We ran PBEsol on SnGeSi₂O₈ (C2) and found that its atomic volume is 15 Å³ per atom.
We ran PBE on GaAlNAs (P3m1) ((0001) biaxial strain, ε = +1.6%) and found that its DOS within ~0.2 eV of EF is 0.098 states/eV per atom.
When Pt₂SSe₂Te (Pm) is calculated with PBE, the DOS within ~0.2 eV of EF is 0.258 states/eV per atom.
We ran PBEsol on WMoO6 (P4/mmm) and found that its heat of formation is -2.0 eV per atom.